At the r2SCAN meta-GGA level, Ru in P6₃/mmc (under (101̄1)[1̄21̄0] shear, all other stress components relaxed) (remark: past the first instability in r2SCAN) shows an elastic strain energy per atom at a shear strain of 14% of 152.2 meV atom⁻¹, an elastic strain energy per atom at a shear strain of 17.5% of 225.2 meV atom⁻¹, an elastic strain energy per atom at a shear strain of 18.8% of 254.2 meV atom⁻¹, an elastic strain energy per atom at a shear strain of 21% of 301.3 meV atom⁻¹ and an elastic strain energy per atom at a shear strain of 24.5% of 349.3 meV atom⁻¹.

At the rev-vdW-DF2 level, an ordered monolayer of the thiol C10H5F17S (R-SH → RS* + ½ H2, R = 1H,1H,2H,2H-perfluorodecyl) on bare (111)-oriented rhodium surface (surface density 2.3 molecules per nm², 1 in each cell) (remark: not checked against measurements) shows a reaction energy per molecule relative to the uncoated surface and gas-phase molecules (negative = favorable) of -2.57 eV, an area-normalised energy of reaction between the uncoated substrate and the vapour (negative when exothermic) of -5.9 eV/nm² and a work function of the surface without the monolayer of 5.46 eV.

According to r2SCAN+rVV10, the reaction Se-Se + CH3OH → Se-OCH3 + H-Se of one molecule with one Se-Se bond in amorphous phase of GeSe₂ (typical homopolar bond of 2.34 Å, target Se with 1 Se and 1 Ge neighbours, departing Se with 1 Se and 1 Ge neighbours, making 98° with the bond) (remark: a learned potential made the glass; other bonds change too; counted from a lower form of the glass) has a change in zero-point energy from the isolated gas molecule and empty glass to the transition state of -0.11 eV.

At the rev-vdW-DF2 level, CH3CCHC(CH3)O adsorbed on Al/Cu-terminated θ-CuAl2(101) (remark: the surface itself rearranges) shows a shortest C–Al bond length between adsorbate and surface of 1.98 angstrom, a shortest C–Cu bond length between adsorbate and surface of 2.19 angstrom, a shortest O–Al bond length between adsorbate and surface of 1.87 angstrom, a max. C-C bond length (adsorbate) of 1.52 angstrom and an intramolecular C–O bond length of the adsorbed species of 1.50 angstrom.

According to binary-encounter-Bethe (BEB) theory on G0W0 levels//ωB97X-D3(BJ), gaseous GeOI2 (name: diiodooxogermanium) (remark: not checked against measurements) has a total electron ionization cross section at 100 eV of 13.9 Å², a total electron ionization cross section at 200 eV of 10.4 Å², a total electron ionization cross section at 500 eV of 5.88 Å² and a total electron ionization cross section at 1000 eV of 3.50 Å².

At the rev-vdW-DF2 level, the reaction SiH2I2* → SiH2I* + I* on Si-terminated IrSi(011) (axes b < a < c) precovered with 4.4 PF3 per nm² (surface cell area 1.57 nm²) shows a breaking I-Si bond distance at the TS of 2.64 angstrom, an imaginary frequency of the transition state (magnitude, rigid slab) of 99 1/cm, a total net Bader charge of the adsorbed species in the TS geometry of 0.04 e and a change in forward activation energy on including zero-point energy of -0.02 eV.

At the LAK with a full core hole on r2SCAN geometries level, an O atom (neighbours Zn at 1.95 Å (which has 4 O), In at 2.13 Å (5 O), In at 2.16 Å (5 O), In at 2.17 Å (6 O); 2.59 Å from the defect) at an O vacancy (charge 0; the missing O was bonded to 4 In; nearest metals In at 2.0 Å, In at 2.1 Å, In at 2.2 Å, In at 2.6 Å and Ga at 3.5 Å) in amorphous In-Ga-Zn-O (In:Ga:Zn = 3:1:2) (smeared by 1 eV, energy axis anchored to the peak position measured for ZnO) (remark: such values missed their lab check; a learned potential made the glass; includes a lasting rearrangement of the glass) shows an O K-edge onset energy (σ = 0.25 Mb) of 531.39 eV, an O K-edge XAS intensity-weighted average energy (IWAE, 528–548 eV) of 538.64 eV, a X-ray absorption peak energy E_p (O K edge, 1st of 4 peaks) of 533.0 eV, an E_peak (O K-edge XAS, 2nd of 4 peaks) of 535.6 eV, an energy position of peak 3 of 4 in the O K-edge absorption spectrum of 538.2 eV and a location of the 4th of 4 maxima in the O K-edge absorption cross-section of 542.0 eV.

At the PBEsol ΔSCF on r2SCAN+rVV10 geometries level, a surface Si atom (bonded to 3 O, and to C of the adsorbate; 3.3 Å below the adsorbate-free surface's top heavy atom) beside reacted CF2 (inserted into a surface Si-O bond) on amorphous SiO2 with 4.1 F per nm² (coverage 0.69 per nm²) (remark: its lab check passed, but had no case like this; one small patch, and a learned potential made the glass; the surface is metastable, as it has a lower form; other products may be lower) shows an E_B(Si 2p3/2) (adsorbate-free surface E_vac = 0, calibrated to one experimental line) of 108.72 eV and a Si 2p3/2 core-level shift with respect to the substrate line of -0.53 eV.